We ran HISS on an O vacancy near the interface of nitrided SiO2 on 4H-SiC(11-20) (5.3 Å into the amorphous SiO2 from interface 1, at a site bonded to 2 Si) (remark: one site in one model; one charge is only metastable; the same calculation in HSE06 missed its lab check) and found that its +2/0 trap level above the valence band edge of 4H-SiC is -0.12 eV and its +1/0 trap level above the valence band edge of 4H-SiC is -0.55 eV.